Computed values

Formula & Symmetry & Case & Method & Remark & Highest Γ-point phonon frequency [1/cm] \\
\hline
NiAl & #194 & - & LDA & without LO-TO splitting & 327 \\
Fe2AlSi & #123 & -3.6% biaxial strain in the (100) plane, other dimensions held & r2SCAN & without LO-TO splitting & 457 \\
Ruddlesden-Popper Sr3Fe2O6 & I4/mmm & - & rigid-ion Morse (force field) & not the ground state; without LO-TO splitting & 644 \\
AgCuHgSnS4 & #82 & - & PBEsol & without LO-TO splitting & 329 \\